Simulation summary

We ran PET-OMAD-S (machine-learned potential) on AlIn3P3As in Pm and found that its Voigt–Reuss–Hill shear modulus is 30.52 GPa, its E_Hill is 79.24 GPa, its Hill-averaged Poisson ratio is 0.298, its Vickers hardness (empirical model) is 4.608 GPa, its polycrystalline P-wave velocity is 4.840 km s⁻¹ and its polycrystalline transverse sound velocity is 2.594 km s⁻¹.